Computed values

crystal & case & theory & remark & transition-state destabilisation relative to the clean surface, both energies referenced to the gas (positive = less stable) [eV] \\
\hline
elementary step HCOOH* ⟶ CHOH* + O* on a Ru(0001) surface precovered with 4-isopropyltoluene at 0.6 nm⁻² & 1.59 nm² cell, cymene: p-cymene & RPBE//rev-vdW-DF2 & the clean surface's cell may differ in width & 0.00 \\
reaction Rh(hfac)(CO)2* → Rh(CO)2* + hfac* on Rh(111) precovered with 2.5 I per nm² & 1.57 nm² cell, hfac: hexafluoroacetylacetonate & RPBE//rev-vdW-DF2 & the barrier may be too high, as the path starts above the reactants' lowest state; the clean surface's cell may differ in width & 0.41 \\
elementary step Mo(C$_6$H$_6$)$_2$(ads) → Mo(cyclo[CCHCHCHCHCH])(C$_6$H$_6$)(ads) + H(ads) on Mo(321) precovered with 10.8 NH nm⁻² & 1.67 nm² cell & RPBE//rev-vdW-DF2 & the clean surface was searched harder than the layer; it binds differently on the clean surface & 3.37 \\
Ir(acac)3(ads) → Ir(acac)2(ads) + acac(ads) on CH$_3$-precovered Ir(111) (3.7 CH$_3$/nm²) & 1.61 nm² cell, acac: acetylacetonate & optB88-vdW//rev-vdW-DF2 & the same calculation in rev-vdW-DF2 missed its lab check on clean surfaces' barriers; the clean surface was searched harder than the layer; DFT didn't follow the whole path; the clean surface's value is doubtful & 0.87 \\